Simulation summary

According to HSE06-D3(BJ)//r2SCAN+rVV10, the reaction C (second layer) + Ge (top layer) → C (top layer) + Ge (second layer) (direct exchange between the top two layers; the two bonded atoms swap places directly, with no adatom or vacancy to help) on H-covered Ge(001)-2×1 (2.56 nm² cell) (remark: not checked against measurements; a structure isn't fully relaxed; the path was followed in a higher electronic state) has an activation barrier of 2.77 eV, a reverse barrier of 3.73 eV and an energetic span of the reaction path (largest rise from any state to a later one) of 2.77 eV.
According to HSE06, S on O's site in α-Al2O3 (space group R-3c) (net spin 1 μB at charge +3 and 0 μB at charge +2, in a metastable form at charge +3) (remark: one charge is never the lowest (negative U)) has a (3+/2+) thermodynamic transition level above the valence band edge of 0.47 eV and a (3+/2+) thermodynamic transition level below the conduction band edge of 7.64 eV.